DFT results

In experiments on Bi2Se3 (R-3m), the formation enthalpy is -145.5 kJ/mol (298.15 K).
Q: What does r2SCAN+rVV10 give for rhombohedral Bi2Se3 in R-3m (remark: doubtful: it includes the strain energy of another functional's geometry)?
A: The formation energy per atom is -0.44 eV per atom.

Q: What does PBE give for the (110) surface of RuNiCu in I4mm (9.1 Å film)?
A: The surface energy σ is 2.19 J/m².

Task: estimate the r2SCAN result for Pt₄BiSb₇ in R3.
Answer: D(E) averaged from about 0.4 eV below to about 0.4 eV above EF 0.166 states/eV per atom and ΔE_mix vs. Pa3̄ PtBi₂ and Pa3̄ PtSb₂ 6.788 meV per atom

Task: estimate the LDA result for Sr substituting for K in K₂PdCl₄ (potassium chloropalladite) in P4/mmm (under +0.75% of biaxial strain in the (001) plane, 1 in 8) (remark: doubtful).
Answer: net μ_spin per cell 0.307 μ_B and largest atomic spin magnetic moment 0.040 μ_B

Q: What does PBEsol give for KCaCO₃F in P6̄m2?
A: The calculated Eg^dir is 4.412 eV.

Task: estimate the MACE-MPA-0 (machine-learned potential) result for Y₂HfSiO₇(010) surface in Cm (4.6 Å film).
Answer: surface energy σ 1.35 J/m²

Q: What does PBEsol give for ordered Sn₁.₅GeSi₀.₅N₄ in Pm?
A: The lattice parameter a is 8.235 Å, the unit cell dimension b is 3.209 Å and the lattice constant c is 8.305 Å.

Task: estimate the LDA result for ordered Ta₀.₆Nb₀.₄(001) surface in C2/m (5.1 Å film).
Answer: calculated band gap 0.00 eV

Task: estimate the PBE result for the (110) surface of zinc-blende SnC in F-43m (9.0 Å film, hydrogen-capped).
Answer: ionization energy 4.56 eV

Q: What does PET-OMat-S (machine-learned potential) give for ordered Ta₀.₅Nb₀.₅AsSb in Cm?
A: The V/N is 20.8 Å³/atom.

Q: What does vdW-DF-C09 give for N substituting for O (site 2 of 3) in KLaTi2O6 in P4/mmm (16.7% N)?
A: The net μ_spin per cell is 1 μ_B and the largest atomic spin magnetic moment is 0.619 μ_B.

Q: What does revPBE give for Mn substituting for Cu in roquesite (copper indium disulfide) (1 in 8) (remark: doubtful: the moment doesn't fit the electron count, so bands are partly filled on this k-mesh)?
A: The net μ_spin per cell is 4.562 μ_B and the largest atomic spin magnetic moment is 4.135 μ_B.

Task: estimate the HSE06 result for a neutral missing As atom (site 1 of 2) in ordered AlAs₀.₅Sb₀.₅ in Cm (32-atom cell) (remark: doubtful).
Answer: net μ_spin per cell 0.000 μ_B and largest atomic spin magnetic moment 0.000 μ_B

Task: estimate the PET-OMAD-S+D3(BJ) (machine-learned potential) result for ordered Zr₀.₇₅Ti₀.₂₅Se₂ in Pmm2.
Answer: V/N 22.6 Å³/atom

As measured, GeTe (R3m) has an electron affinity of 4.2 eV (2e+20 carriers per cm³, from Al-Al2O3-GeTe junction, tunnelling).
Q: What does PBEsol give for rocksalt germanium(II) telluride(100) surface (17.9 Å film) (remark: doubtful: the cells may differ in a second way, such as a distortion that only some of them made, so their differences needn't come from the stated change)?
A: The E_vac − E_CBM is 3.86 eV.

Task: estimate the r2SCAN result for As substituting for S in a sheet of W2Se3S (25% As) (remark: doubtful: the moment doesn't fit the electron count, so bands are partly filled on this k-mesh).
Answer: net μ_spin per cell 0.555 μ_B and largest atomic spin magnetic moment 0.100 μ_B

Q: What does PBEsol give for the (001) surface of TiO2 in Pnma (13.5 Å film)?
A: The mean nearest-neighbour (NN) spacing is 1.836 Å, the distance between the top and bottom atomic planes of the slab is 12.28 Å and the minimum distance between any two atoms is 1.776 Å.

Task: estimate the rVV10 result for a sheet of C in R-3m (2 layers).
Answer: cleaving energy 0.43 J/m²

Task: estimate the r2SCAN result for a neutral Sc interstitial in half-Heusler ScNiSb in F4̄3m (24-atom cell).
Answer: largest host-atom relaxation distance 0.185 Å

Q: What does PBE+D3(BJ) give for a sheet of PbSiN₂ in P3m1 (1 layer)?
A: The mean nearest-neighbour (NN) spacing is 1.892 Å, the vertical distance between the top and bottom atoms is 3.507 Å and the lattice parameter a is 3.126 Å.

Q: What does PBEsol give for In substituting for Si (site 2 of 3) in Ge7Si3 in Cm (1 in 9)?
A: The lattice parameter a is 6.920 Å, the unit cell dimension b is 4.000 Å, the lattice constant c is 16.35 Å, the average distance from the dopant site to its 4 nearest neighbors is 2.570 Å and the lattice volume change on a per-atom basis is 1.729 %.

Q: What does PBEsol give for SrLa₃Si₈ in C222?
A: The calculated band gap is 0.00 eV.

Experimentally, CdF2 (fluorite, Fm-3m) has an electron affinity of 4 eV (single crystal, photoemission yield).
Q: What does r2SCAN give for the (111) surface of fluorite CdF2 in Fm-3m (15.8 Å film)?
A: The E_vac − E_CBM is 4.69 eV.

Q: What does LDA give for a neutral missing In atom (site 1 of 2) in InGaAlAs₃ in Pmm2 (24-atom cell, from the pure elements)?
A: The defect formation energy is 3.32 eV.